Within HSE06 hybrid DFT, a sheet of TiSnSSe3 (-1% uniaxial strain along a shortest lattice vector) is found to have a work function of 5.90 eV.

monoclinic InSc5N6 (P2/m) (-1% uniaxial strain along [010]) was studied in DFT (PBE), where its longest distance from N to its first shell of neighbours equals 2.356 Å and its mean transverse strain equals 0.205 %.

orthorhombic Ni5PtSi3 (Amm2) was studied in r2SCAN meta-GGA (remark: doubtful: it relaxed to a cell whose proportions differ from the given one's by over 8%), where its density of states within about 0.2 eV of the Fermi level equals 0.227 states/eV per atom.

HfNbV2O8 (P2/m) was studied in SCAN, where its density of states within about 0.4 eV of the Fermi level equals 0.313 states/eV per atom, its spin polarisation near the Fermi level equals 91.80 % and its largest spin moment on one atom equals 1.390 μB.

TiSiO4 (F-43m) was studied in LDA+U, where its Poisson's ratio (Hill average) equals 0.404, its longitudinal speed of sound in a polycrystal equals 8.803 km/s, its transverse speed of sound in a polycrystal equals 3.533 km/s and its elastic Debye temperature equals 434.8 K.

ZnTe (P63mc) (+1% uniaxial strain along [0001], other dimensions held) was studied in DFT-LDA, where its energy relative to the unstrained cell equals 0.779 meV/atom and its uniaxial stress, positive in tension equals 0.881 GPa.

Within MACE-MPA-0 (machine-learned potential), cubic Pb4C3Ge (P-43m) (remark: without LO-TO splitting) is found to have a highest zone-center phonon of 377 cm-1.

monoclinic PdFeB (Cm) was studied in DFT (PBE), where its magnetic moment equals 0.79 μB/atom.

Within PET-MAD-S 1.6 (machine-learned potential), YNbC2 (R-3m) (remark: without LO-TO splitting) is found to have a highest zone-center phonon of 630 cm-1.

trigonal NiCuFe2 (P3m1) was studied in DFT (PBE), where its formation energy equals 0.08 eV/atom.

Within PBEsol+D3(BJ)-ATM, ZrTiO4 (I-4m2) (-1% biaxial strain in the (001) plane) is found to have a lowest optical phonon at the zone centre (negative if imaginary) of -74.29 cm⁻¹, a mean electronic relative permittivity of 5.545, a long-wavelength refractive index (mean over directions) of 2.355 and a birefringence (extraordinary less ordinary index) of -0.157. Experimentally, ZrTiO4 (Pbcn) has a refractive index of 2.2 (film, at 500 nm).

cubic SnAu2Pd (F-43m) was studied in MACE-MPA-0 (machine-learned potential), where its elastic constant C11 equals 98.69 GPa, its elastic constant C12 equals 110.5 GPa and its elastic constant C44 equals 27.23 GPa.

monoclinic NbTa3C4 (C2/m) (+1% biaxial strain in the (001) plane) was studied in r2SCAN meta-GGA, where its density of states within about 0.2 eV of the Fermi level equals 0.331 states/eV per atom, its energy relative to the unstrained cell equals 4.719 meV/atom and its mean in-plane stress, positive in tension equals 6.784 GPa.

Within DFT (PBEsol), tetragonal RuMo (P4/mmm) is found to have a volume of 14.3 Å³/atom.

Within PET-OMAD-S (machine-learned potential), monoclinic Ti3ZrSi4 (Pm) is found to have a shear modulus (Hill average) of 93.25 GPa, a Young's modulus (Hill average) of 229.4 GPa, a Poisson's ratio (Hill average) of 0.230, a longitudinal speed of sound in a polycrystal of 7.505 km/s, a transverse speed of sound in a polycrystal of 4.444 km/s and an elastic Debye temperature of 590.8 K.

Within HSE06 hybrid DFT, tetragonal TiHfO4 (P-4m2) (on the lattice of HfZrO4) is found to have a calculated band gap of 3.58 eV. In experiments on TiHfO4 (orthorhombic, Pbcn), the optical gap is 3.42 eV (nanostructure, nanocrystalline sputtered film, allowed indirect transition, optical transmission).

Within PBE+D3(BJ), trigonal PtSSe (P3m1) (P3m1 order with 12% unlike pairs) is found to have a formation energy of -0.38 eV/atom.

Within PBE+D3(BJ), orthorhombic HfGeTe4 (Cmc21) (+0.75% biaxial strain in the (010) plane) is found to have a longest distance from Hf to its first shell of neighbours of 3.015 Å and a strain normal to the (010) plane of -0.664 %.

CsKF2 (R-3m) (on the lattice of CsAgF2) was studied in mBJ, where its electron effective mass equals 0.76 m_e.

Within DFT (PBEsol), Cs2TeI6 (Fm-3m) is found to have a lowest optical phonon at the zone centre (negative if imaginary) of 11.15 cm⁻¹, a mean electronic relative permittivity of 5.978, a long-wavelength refractive index (mean over directions) of 2.445 and a birefringence (extraordinary less ordinary index) of 0.000.

Within DFT (PBEsol), Ce3SnO8 (C2/m) is found to have a volume of 12.7 Å³/atom.

cubic perovskite ZrSrO3 was studied in vdW-DF-C09, where its formation energy equals -3.60 eV/atom. Experiment gives ZrSrO3 (Pnma) a formation enthalpy of -1778.2 kJ/mol (298 K).

tetragonal CoRe2B2 (P4/mbm) was studied in SevenNet-0 (machine-learned potential), where its formation energy equals -0.19 eV/atom.

Within DFT (PBE), VGe3 (Pm-3n) is found to have a density of states within about 0.2 eV of the Fermi level of 0.563 states/eV per atom, a spin polarisation near the Fermi level of -18.78 % and a largest spin moment on one atom of 1.562 μB.